DFT results

## K2S3 (Cmc21), electrons
r2SCAN with spin–orbit coupling results
Seebeck coefficient at 300 K (doping 1e+18 per cm³): -491 μV/K
Seebeck coefficient at 300 K (doping 1e+19 per cm³): -296 μV/K
Seebeck coefficient at 300 K (doping 1e+20 per cm³): -124 μV/K
Seebeck coefficient at 300 K (doping 1e+21 per cm³): -29 μV/K